{"compound": "Cd₄HgS₄Te", "space_group": "Imm2, No. 44", "system": "(100) surface, slab thickness = 4.2 Å", "method": "r2SCAN+rVV10", "VBM depth below vacuum [eV]": 5.52}
{"compound": "BaMg₂O₃", "space_group": "Immm, No. 71", "system": "(100) surface, slab thickness = 7.1 Å", "method": "LDA", "VBM depth below vacuum [eV]": 4.83}
{"compound": "ZrBrCl", "system": "freestanding sheet", "method": "SCAN+rVV10", "remark": "doubtful", "VBM depth below vacuum [eV]": 4.18}
{"compound": "Sr₂CaI₆", "system": "Te_{I} (next to 2 Ca and 1 Sr) in a sheet, sublattice concentration 1/18", "method": "r2SCAN+rVV10", "VBM depth below vacuum [eV]": 6.27}
{"compound": "Ca5MnP4", "space_group": "Cm", "system": "(010) surface, 8.1 Å film", "method": "r2SCAN+rVV10", "remark": "not the ground state", "VBM depth below vacuum [eV]": 3.33}
{"compound": "CsInBr3", "space_group": "Fm-3m", "system": "(110) surface, 16.1 Å film", "method": "r²SCAN", "VBM depth below vacuum [eV]": 5.45}
{"compound": "Cd₃Zn₂SeTe₄", "space_group": "Imm2, No. 44", "system": "(100) surface, slab thickness = 8.8 Å", "method": "HISS", "VBM depth below vacuum [eV]": 6.01}
{"compound": "InAlSe3", "space_group": "R3m", "system": "sheet, 1 layer", "method": "TASK", "remark": "doubtful", "VBM depth below vacuum [eV]": 6.70}
{"compound": "Pb₃CdSeTe₃", "space_group": "Cm, No. 8", "system": "(010) surface, slab thickness = 11.0 Å", "method": "r²SCAN", "VBM depth below vacuum [eV]": 4.74}
{"compound": "MnPt₃O₈", "system": "V_{O}⁰ (next to 3 Pt) in a sheet, supercell of 36 atoms", "method": "HISS", "remark": "not the ground state", "VBM depth below vacuum [eV]": 8.91}
{"compound": "Pb3Sn2S2Te3", "space_group": "Cm", "system": "(010) surface, 8.7 Å film", "method": "HSE06", "VBM depth below vacuum [eV]": 4.77}
{"compound": "alpha-cristobalite SiO2", "space_group": "P41212", "system": "(001) surface, 7.0 Å film", "lab value": "SiO2 (amorphous): ionisation energy = 9.4 eV", "method": "r2SCAN-L", "VBM depth below vacuum [eV]": 8.03}
{"compound": "SrAsH", "space_group": "P2₁/m, No. 11", "system": "(110) surface, slab thickness = 12.6 Å", "method": "HISS", "VBM depth below vacuum [eV]": 4.22}
{"compound": "MgBe₂Te₃", "space_group": "Cc, No. 9", "system": "(010) surface, slab thickness = 18.9 Å", "method": "PBEsol", "VBM depth below vacuum [eV]": 5.32}
{"compound": "cadmium diarsenide", "space_group": "Pna2₁, No. 33", "system": "(110) surface, slab thickness = 9.9 Å", "method": "HSE06", "VBM depth below vacuum [eV]": 4.90}
{"compound": "CsSnF2Br", "space_group": "Cm", "system": "(010) surface, 10.7 Å film", "method": "BEEF-vdW", "VBM depth below vacuum [eV]": 5.87}
{"compound": "Cs₃RbNa₂As₂", "space_group": "P3m1, No. 156", "system": "(11-20) surface, slab thickness = 5.4 Å", "method": "PBEsol", "VBM depth below vacuum [eV]": 2.03}
{"compound": "Sr₂Sb₂Te", "space_group": "I4/mmm, No. 139", "system": "(101) surface, slab thickness = 12.5 Å", "method": "HISS", "VBM depth below vacuum [eV]": 2.89}
{"compound": "Ge₅Si", "space_group": "P2₁/m, No. 11", "system": "(100) surface, 13.8 Å thick hydrogen-passivated film", "method": "r²SCAN", "VBM depth below vacuum [eV]": 4.60}
{"compound": "MgZn2Te3", "space_group": "I-4m2", "system": "(100) surface, 10.9 Å film", "method": "HSE06", "VBM depth below vacuum [eV]": 5.88}
{"compound": "strontium zinc oxide", "space_group": "P3₁21, No. 152", "system": "(10-10) surface, slab thickness = 11.4 Å", "method": "HISS", "VBM depth below vacuum [eV]": 5.79}
{"compound": "SrB₂C₂", "space_group": "P4/mbm, No. 127", "system": "(100) surface, slab thickness = 13.5 Å", "method": "r2SCAN+D3(BJ)-ATM+SOC", "VBM depth below vacuum [eV]": 4.14}
{"compound": "ordered GaP₀.₅Sb₀.₅", "space_group": "Cm, No. 8", "system": "(010) surface, slab thickness = 6.1 Å", "method": "PBEsol", "VBM depth below vacuum [eV]": 4.99}
{"compound": "CaSnO3", "system": "(110) film, about 12 Å thick (on the ordered crystal's own axes), with Sr for the outermost Ca", "method": "PBEsol+D3(BJ)", "remark": "doubtful: the cells may differ in a second way, such as a distortion that only some of them made, so their differences needn't come from the stated change", "VBM depth below vacuum [eV]": 5.01}
{"compound": "Sn₃Se₂S₄", "space_group": "P-1, No. 2", "system": "freestanding sheet, 2-layer-thick film", "method": "LDA", "VBM depth below vacuum [eV]": 6.62}
{"compound": "cobaltite (cobalt sulfarsenide)", "system": "(010) surface, slab thickness = 5.5 Å", "method": "r2SCAN+rVV10", "VBM depth below vacuum [eV]": 5.09}
{"compound": "SrCaSn", "space_group": "F-43m", "system": "(110) surface, 10.9 Å film", "method": "r²SCAN", "VBM depth below vacuum [eV]": 3.30}
{"compound": "InBiSe₂", "space_group": "R-3m, No. 166", "system": "(10-10) surface, slab thickness = 11.0 Å", "method": "optB86b-vdW", "VBM depth below vacuum [eV]": 4.57}
{"compound": "HgZnSSe", "space_group": "R3m", "system": "(11-20) surface, 4.0 Å film", "method": "HSE06", "VBM depth below vacuum [eV]": 6.38}
{"compound": "Cs4RuO4", "system": "(010) film, about 13 Å thick (on the ordered crystal's own axes)", "method": "HSE06", "VBM depth below vacuum [eV]": 3.99}
{"compound": "Na₂H₆PtO₆", "space_group": "P-3, No. 147", "system": "freestanding sheet, 1 monolayer", "method": "r2SCAN+rVV10", "VBM depth below vacuum [eV]": 5.10}
{"compound": "Pb₂CdSnSe₄", "space_group": "R3m, No. 160", "system": "(11-20) surface, slab thickness = 6.3 Å", "method": "HSE12", "VBM depth below vacuum [eV]": 5.00}